RPBE run on Cu diffusion along the coincidence interface of Ru(0001) with Ti(0001), domain matching at 16:13 surface unit cells, 13.9° twist, Ti carrying strains of 2.2% and 2.2% (remark: the same calculation in r2SCAN missed its lab check; an idealized interface; metastable, as the host can rebuild around the defect) finished: energy of the Cu interstitial or interstitialcy above the most stable state of Cu there = 0.35 eV